First-principles data

monoclinic AlInNSb [Cm] by LDA (remark: doubtful) → near-Fermi-level density of states (DOS, window half-width ≈ 0.2 eV) 0.231 states/eV per atom
cubic Zn2Ta [Fd-3m] by PBEsol → near-Fermi-level density of states (DOS, window half-width ≈ 0.2 eV) 0.382 states/eV per atom
CoAg [P-6m2] by WC → near-Fermi-level density of states (DOS, window half-width ≈ 0.2 eV) 1.098 states/eV per atom, average Fermi velocity 3.158 10⁵ m/s, DOS spin polarization near E_F -72.01 %, maximum spin magnetic moment on a single atom 1.785 Bohr magnetons
orthorhombic CSi7 [Amm2] by WC → near-Fermi-level density of states (DOS, window half-width ≈ 0.2 eV) 0.089 states/eV per atom
orthorhombic MoHf3N2 [Amm2], uniaxial strain ∥ [001]: +3.6% by PBEsol → near-Fermi-level density of states (DOS, window half-width ≈ 0.2 eV) 0.555 states/eV per atom, strain energy 19.64 meV per atom, uniaxial stress (tension positive) 11.60 GPa
hexagonal Bi5Hf3La [P-62m], under 4.5 GPa pressure by RPBE → near-Fermi-level density of states (DOS, window half-width ≈ 0.2 eV) 0.465 states/eV per atom
orthorhombic PtIr7 [Cmmm], +2.4% isotropic strain within the (010) plane by rSCAN → near-Fermi-level density of states (DOS, window half-width ≈ 0.2 eV) 1.072 states/eV per atom
hexagonal CrP [P63/mmc] by PBE → near-Fermi-level density of states (DOS, window half-width ≈ 0.2 eV) 0.635 states/eV per atom, average Fermi velocity 3.398 10⁵ m/s
orthorhombic AlNbB4 [Pmmm], -1.2% isotropic strain within the (100) plane by PBE → near-Fermi-level density of states (DOS, window half-width ≈ 0.2 eV) 0.218 states/eV per atom, strain energy 4.556 meV per atom, mean in-plane stress σ_∥ (positive = tensile) -6.960 GPa
TiWSi4 [Amm2] by PBE → near-Fermi-level density of states (DOS, window half-width ≈ 0.2 eV) 0.563 states/eV per atom
VO2, two-dimensional crystal by r2SCAN → near-Fermi-level density of states (DOS, window half-width ≈ 0.2 eV) 0.519 states/eV per atom, DOS spin polarization near E_F 100 %, maximum spin magnetic moment on a single atom 0.840 Bohr magnetons
HfMoN2 [P-6m2], -4.5% biaxial strain in the (0001) plane, other dimensions held by PBEsol → near-Fermi-level density of states (DOS, window half-width ≈ 0.2 eV) 0.318 states/eV per atom, average Fermi velocity 5.147 10⁵ m/s, strain energy 117.3 meV per atom, mean in-plane stress σ_∥ (positive = tensile) -38.47 GPa